Simulation summary

Task: estimate the r²SCAN result for the S-F pair (S on the Mo site, F displaced off-centre within a vacant Mo site) in cubic Mo in #229 (supercell with 108 lattice sites) (remark: the two sharing one site, which wasn't tried, may be lower).
Answer: F-S distance (in the most stable configuration found) 2.67 Å